DFT results

## RbTaS5 (P21/c, no. 14)
r²SCANh results
total magnetic moment per atom: 0.0 μB per atom

## Hf5Si4 (P41212, no. 92)
r²SCAN, harmonic results
maximum phonon frequency (r2SCAN): 414 cm^-1
lowest r2SCAN phonon frequency at zone-boundary points q = G/2 (negative if imaginary): 36 cm^-1
r2SCAN ratio of the top to the bottom of the first phonon gap (1 if gapless): 1.38
volumetric lattice heat capacity CV/V at 298 K from r2SCAN harmonic phonons: 2.109 MJ/(m³·K)

## Cu2Mn3TiS8 (R-3m, no. 166)
DFT-r2SCAN results
total magnetic moment per atom: 0.8 μB per atom

## Mg4Te3Se (P-4m2, no. 115), temperature: 300, mass of: Mg, mass: 65.4
Boltzmann equation in r²SCAN+rVV10, with Mg's mass set to 65.4 results
orientation-averaged phonon thermal conductivity at room temperature from the Boltzmann transport equation using r²SCAN and a modified mass for one element: 8.21 W m⁻¹ K⁻¹
r2SCAN Boltzmann-transport lattice thermal conductivity κl along the best-conducting direction at room temperature after mass substitution on one element: 8.70 W m⁻¹ K⁻¹
minimum over directions of the lattice thermal conductivity κl at room temperature from r2SCAN Boltzmann transport with mass substitution on one element: 7.24 W m⁻¹ K⁻¹
ratio of maximum to minimum directional lattice thermal conductivity at room temperature from the Boltzmann transport equation with r2SCAN and an altered atomic mass for one element: 1.20
direction-averaged κL at room temperature without isotope scattering (r2SCAN phonon BTE, modified atomic mass for one element): 8.49 W m⁻¹ K⁻¹
mean fractional linewidth ⟨Γ/ω⟩ at room temperature from the phonon BTE (r2SCAN, one element assigned a different mass): 1.07 %

## Sc4Te5Se (C2/m, no. 12)
DFT-HSE06 results
calculated energy gap: 0.0 eV

## magnesium orthogermanate (Pnma, no. 62)
DFT-HSE06 results
calculated energy gap: 5.5 eV
measured: Mg2GeO4 (spinel, Fd-3m): optical gap = 5.1 eV (film, spectroscopic ellipsometry)

## Cs2P2S6 (Immm)
DFT-r2SCAN results
volumetric mass density: 2.73 g/cm^3
formation energy ΔEcp relative to the most competing phases: -69 meV atom⁻¹
cohesive energy: 3.43 eV/atom

## HfZr2C2 (C2/m)
isotropic Eliashberg theory in r²SCAN results
Tc obtained from the isotropic Eliashberg equations with the r²SCAN functional: 0.0 K